Computed values

| compound | symmetry | system | theory | remark | result |
|---|---|---|---|---|---|
| BCl3 adsorbed on bare β-Si3N4(0001) | - | coverage 0.67 per nm², intact | r2SCAN+rVV10 | not checked against measurements; the surface is metastable, as it has a lower form; at best metastable, as a reacted form is lower in r2SCAN+rVV10 | binding energy to the surface (negative if bound) -1.81 eV |
| antipolar orthorhombic (Pbca) HfO2 with Sn on 25% of the cation sites | - | stress-free, one quasi-random Hf24Sn8O64 cell | HSE06 on r2SCAN+rVV10 geometries | not checked against measurements | ΔE relative to the polar Pca2_1 phase 2.4 meV per formula unit |
| wurtzite ZnO | - | substitutional Pd impurity at the Zn site, net spin 3 μB at charge +1 and 2 μB at charge 0 | DD-r2SCAN | such barriers missed their lab check, and real ones can be far lower | activation barrier for capture of an electron at charge +1, Marcus model 0.32 eV; classical activation energy for hole capture at charge 0, from the CC diagram 0.19 eV; ΔE_b for h⁺ capture (Marcus), initial charge state 0 0.13 eV |
| magnesium at the coincidence interface of copper (111) with silicon-terminated 3C-SiC(111) | - | one solute atom per 0.72 nm², matched at 13:9 surface cells, rotated by 13.9°, SiC strained by -1.4% and -1.4% | RPBE | the same calculation in r2SCAN missed its lab check; an idealized interface, with no sites tried inside the SiC; the conductor would break within itself first | ΔW_sep per solute atom (Rice-Wang), solute on the Cu fracture surface, negative for embrittlement -0.10 eV |
| NH3 on the (10-15) surface of ruthenium precovered with 8.9 oxygen atoms per nm² | - | 1.35 nm² cell | rev-vdW-DF2 | this method missed its lab check on clean surfaces; the layer rearranges into a higher form than its reference, and a lower one may exist; the search may have missed a lower arrangement of the layer | ΔE_ads (negative for stable adsorption) -1.60 eV; ΔE_ads relative to the clean surface (positive = weaker adsorption) -0.25 eV |
| TiAl3 | I4/mmm | substitutional Zr impurity at the Al site, the lowest of the inequivalent sites | DFT (r2SCAN) | not checked against measurements | E_sol(Zr), μ_Zr = E_bulk(Zr), μ_Al = E_bulk(Al) 0.51 eV |
| amorphous phase of In-Ga-Zn-O with 1:3:6 cation stoichiometry | - | Zn atom (neighbours O at 1.90, 1.92 and 2.01 Å; nearest metal Ga at 2.83 Å; 2.14 Å from the defect) at an O vacancy (charge +1; the missing O was bonded to 1 Ga and 3 Zn; nearest metals Ga at 1.8 Å, Zn at 1.9 Å, Zn at 2.1 Å, Zn at 2.6 Å and Zn at 3.3 Å) | LAK on r2SCAN geometries | a learned potential made the glass; this form is never the stable one in HSE06 | s-orbital spin population in the atom's PAW sphere 0.004 electrons; spin-up minus spin-down p occupancy of the atom's PAW sphere 0.018 electrons; d spin density integrated over the atom's PAW sphere 0.016 electrons |
| the aqueous cleavage of the Si-Si bond of SiH2(SiH3)-SiH3 (a cluster model of silicon) by HF2⁻ with NH4⁺ | - | 3 further explicit waters, etchant at 1 mol/L, its parts already together, associative path | ωB97M-V/C-PCM//B3LYP-D4 | this method missed its lab check; the change with temperature is unreliable | log10 of the Eyring rate constant per bond (s⁻¹) at 80 °C and 1 M preassociated etchant -3.9 |
| zinc- and titanium-codoped wurtzite AlN, with 16.7% and 16.7% of cation sites occupied, respectively | - | (0001) film at -3% biaxial strain, one quasi-random Al32Zn8Ti8N48 cell, single domain | r2SCAN+rVV10 | not checked against measurements | stress-form piezoelectric constant (e33) 0.88 C m⁻²; stress-form piezoelectric constant (e31) -0.71 C m⁻²; stress-form piezoelectric constant (e15) -0.44 C m⁻²; effective piezoelectric stress coefficient e31,f of a clamped film -1.01 C m⁻² |
| interstitial molecular O2 in amorphous In-Ga-Zn-O with In:Ga:Zn of 10:1:1 | - | at a site beside a void where it rests at charge 0 as a triplet O2 molecule, with O bonded to In at 2.54 Å, and O bonded to Zn at 2.39 Å, Fermi level at the conduction band minimum, against O2 gas | DD-PBE0 | a learned potential made the glass; not checked against measurements, and a related check on crystals missed; without dispersion; one site in one model | defect formation energy, q = 0 1.39 eV; defect formation energy, q = -1 0.36 eV; defect formation energy, q = -2 -0.09 eV |
| Al2O3 on In-terminated InAs(001) | - | O atom (bonded to 3 Al at 1.76 to 2.08 Å; 5.2 Å into the amorphous Al2O3 from the interface) in a stack | hybrid DFT (HSE06) | one small model of the interface | q_O (IAO, ground state) -0.89 e |
| gaseous SiMe3(OiPr) | - | name: isopropoxytrimethylsilane | binary-encounter-Bethe (BEB) theory on Hartree-Fock orbitals with an ωB97M-V threshold | not checked against measurements | k_ion (Maxwellian electrons, k_BT = 2 eV) 2.9e-16 m³/s; k_ion (Maxwellian electrons, k_BT = 3 eV) 2.8e-15 m³/s; k_ion (Maxwellian electrons, k_BT = 5 eV) 2.2e-14 m³/s; k_ion (Maxwellian electrons, k_BT = 10 eV) 1.3e-13 m³/s |
| N on O's site in amorphous In-Zn oxide (In:Zn = 5:1) | - | charge +1, as N bonded to an O, with O bonded to In at 2.15 Å, In at 2.32 Å, and N bonded to In at 2.13 Å, In at 2.13 Å, In at 2.21 Å | DFT (r2SCAN) | a learned potential made the glass | O-N bond length 1.477 Å; highest harmonic frequency from a partial Hessian of the defect atoms only 849 1/cm; QTAIM charge of that O atom -0.87 e; QTAIM charge of that N atom -0.87 e |
| amorphous phase of In-Ga-Zn-O with 5:1:3 cation stoichiometry | - | O atom (bonded to 2 In and 1 Zn; 3.12 Å from the defect) at interstitial H (charge +1; as a hydroxyl; nearest metals Zn at 2.4 Å, In at 2.7 Å, In at 2.9 Å, In at 2.9 Å and In at 2.9 Å) | LAK on r2SCAN geometries | such values missed their lab check; a learned potential made the glass; includes a lasting rearrangement of the glass | ¹⁷O quadrupole coupling C_Q (eQV_zz/h) 4.90 MHz |
| Cu(100) slab with a single O-for-Cu substitution at 5.4 Å depth | - | O relaxes off the site | rev-vdW-DF2 | - | vertical position of O above the clean surface's outermost atoms -4.42 Å; shift of O from its lattice site 0.94 Å; distance from the oxygen atom to its nearest copper neighbor 2.04 Å; AIM atomic charge q_O -0.97 e; maximum host-atom displacement Δr_max 0.09 Å |
| antipolar o-ZrO2 (Pbca) containing 6.25% Gd and 3.12% Si on a cation basis plus compensating V_O on 1.56% of the O sublattice | - | stress-free, one quasi-random Zr29Gd2SiO63 cell | DFT (PBEsol) | not checked against measurements | ΔE relative to the polar Pca2_1 phase -1.9 meV per formula unit |
| lithium- and zirconium-codoped wurtzite GaN, with 12.5% and 25% of cation sites occupied, respectively | - | stress-free, one quasi-random Ga30Zr12Li6N48 cell | DFT (r2SCAN) | not checked against measurements | clamped static relative permittivity perpendicular to the c axis 11.46; clamped static relative permittivity along the c axis 18.25 |
| cod adsorbed on Al/Ir-terminated IrAl(110) | - | cod: 1,5-cyclooctadiene | optB88-vdW//rev-vdW-DF2 | the same calculation in rev-vdW-DF2 missed its lab check | ΔE_ads (negative for stable adsorption) -1.66 eV; formation energy (reference species: CH4(g), H2(g)) 6.46 eV |
| rutile SnO2 | P42/mnm | Ti on Sn's site, charge +1, spin 1/2, about C2v symmetry, nucleus: Sn with 6 O at 2.05 to 2.09 Å, 4.83 Å from the atom with the most spin, mean of 4 alike | PBEsol on HSE06 geometries | - | net spin within the atom's Voronoi cell -0.001 electrons |
| electron-impact ion-pair formation from gas-phase Zn(OAc)2 yielding Zn(OAc)⁺ and OAc⁻ | - | - | r2SCAN-D4//ωB97X-D3(BJ) | not checked against measurements | thermochemical reaction threshold ΔE(0 K) 9.32 eV |
| pair of neutral H and Zr atoms in vacuum | - | lowest electronic state found, relative to the separate atoms | scalar-relativistic LDA | not checked against measurements | two-body interaction energy at 0.25 Å separation 528.7 eV; two-body interaction energy at 0.3 Å separation 365.1 eV; two-body interaction energy at 0.35 Å separation 264.2 eV; two-body interaction energy at 0.4 Å separation 195.5 eV; two-body interaction energy at 0.45 Å separation 146.4 eV; two-body interaction energy at 0.5 Å separation 110.3 eV |
| InP | P63mc | extrinsic SF on (0001), repeated every 51 Å | DFT (r2SCAN) | not checked against measurements; a shift away from the gap comes only from the repetition | theoretical band gap reduction 0.020 eV; valence band edge shift with respect to the perfect crystal -0.005 eV; conduction band minimum relative to that of the pristine bulk -0.025 eV |
| an adlayer of CN on Si-terminated MnP-type RhSi(011) (axes b < a < c) | - | 1.58 nm² cell | r2SCAN+rVV10//rev-vdW-DF2 | not checked against measurements; the surface itself rearranges | ΔE_f per adsorbate at θ = 7.6 nm⁻² (ref. CH4(g), NH3(g), H2(g)) 2.98 eV; ΔE_f per adsorbate at θ = 10.7 nm⁻² (ref. CH4(g), NH3(g), H2(g)) 3.27 eV |
| bixbyite In2O3 | - | C interstitial defect | DFT (r2SCAN) | - | Bader charge of the C atom in charge state +4 2.30 e; Bader charge of the C atom in charge state +2 1.23 e |
| Al(C2H5)3Cl* + RhCl2* → Al(C2H5)2Cl* + Rh(C2H5)Cl2* on RhAl(110) (Al/Rh termination) | - | - | RPBE//rev-vdW-DF2 | this method puts whole depositions too far uphill | reaction energy at infinite separation of the adsorbed species -0.57 eV |
| bare platinum(111) | - | reaction HfI4 → HfI3* + I*, 1.07 nm² cell, gas at 10 Pa | transition-state theory on rev-vdW-DF2//r2SCAN+rVV10 | this method missed its lab check on sticking probabilities; its electronic state is in doubt | Arrhenius activation energy referenced to the adsorbed state at 250 °C 0.10 eV; log10 of the forward rate constant from the adsorbed state (s⁻¹) at 250 °C 11.2; log10 of the back-reaction rate constant in s⁻¹ at 250 °C 9.2; log10 of the one-way (forward) rate per site in s⁻¹ at 250 °C, with no reverse reaction 3.9 |
| near-interfacial regular Si-O bond in model 2 of the amorphous SiO2/InGaZnO4 stack, both layers being amorphous | - | 0.8 Å into the amorphous SiO2 from interface 2, total charge 0, reaction: Si-O + H2 → Si-H + H-O | HISS + transition-state theory with a kT/h prefactor | one path at one site in one model; an end point may not be fully relaxed; more than one step, with one saddle converged; the path dips below its start; not checked against measurements | log10 of the ZPE-corrected forward rate constant in s⁻¹ at 125 °C -11.9; log10 of the ZPE-corrected forward rate constant in s⁻¹ at 400 °C -1.5 |
| amorphous indium gallium oxide with an atomic In:Ga ratio of 1:1 | - | In atom (with a share of the trapped electrons; neighbours O at 2.15, 2.19, 2.20, 2.20 and 2.50 Å; nearest metal In at 2.78 Å; 3.6 Å from the defect) at interstitial H (charge -1; as a hydroxyl; nearest metals Ga at 2.5 Å, In at 2.7 Å, Ga at 2.8 Å, In at 3.1 Å and Ga at 3.3 Å) | DFT (r2SCAN) | a learned potential made the glass; it may ionize in a larger cell; metals trap two of the electrons, and in HSE06 such forms are almost never as stable as charge +1; includes a lasting rearrangement of the glass | excess s-electron population in the atomic sphere over that of the same atom in the absence of the defect 0.11 |
| F on O's site in amorphous In-Ga-Zn oxide (In:Ga:Zn = 4:2:3) | - | at an O site originally bonded to Ga at 1.89 Å, Ga at 1.92 Å, In at 2.29 Å, In at 2.30 Å, Fermi level at the conduction band minimum, against ½F2 and ½O2 | DD-PBE0 | a learned potential made the glass; not checked against measurements; one site in one model | defect formation energy, q = +1 -0.49 eV; defect formation energy, q = -1 0.95 eV |
| Ir(acac)2* → Ir(acac)* + acac* on Ir(111) | - | acac: acetylacetonate | harmonic transition-state theory on r2SCAN+rVV10//rev-vdW-DF2 | the same calculation in rev-vdW-DF2 missed its lab check on barriers; the barrier may be too low, as DFT didn't follow the whole path; DFT didn't follow the whole path; the saddle is mainly another motion than the bond's breaking | log10 k_fwd (s⁻¹) at 200 °C 4.4; log10 k_fwd (s⁻¹) at 300 °C 6.3; log10 k_fwd (s⁻¹) at 400 °C 7.7; log10 k_b (s⁻¹ per site, unit coverages) at 300 °C 4.4 |
| gas-phase reaction ZnH(SMe) → Zn + MeSH | - | - | transition-state theory on PBE0-D3(BJ) | not checked against measurements | log10(k∞/s⁻¹) at 200 °C -13.6; log10(k∞/s⁻¹) at 300 °C -8.8; log10(k∞/s⁻¹) at 400 °C -5.5 |
| polar Pca2₁ HfO2 containing Al on 18.8% of cation sites together with compensating O-site vacancies on 4.69% of O sites | - | stress-free, one quasi-random Hf26Al6O61 cell, uniform polarization reversal with oxygen crossing the cation planes, through Pbcm | HSE06 on r2SCAN+rVV10 geometries | not checked against measurements; the polar phase is strongly distorted | polarization reversal barrier 180.4 meV per formula unit |